At the r2SCAN level, Ga2Al3P5 [R3m] shows a static dielectric constant of 10.2.